First-principles data

Co4NiPt4Cu (Cm)
functional: r²SCAN
DOS within ~0.4 eV of E_F: 0.855 states/eV per atom
spin polarization near the Fermi level: -59.53 %
highest spin magnetic moment among all atomic sites: 2.153 μB
mixing energy relative to Co4Ni5Cu and Co4Pt5Cu in the Cm structure: -16.04 meV atom⁻¹

LaRu2Zn2C (P4/mmm)
functional: PBEsol
DOS within ~0.4 eV of E_F: 0.487 states/eV per atom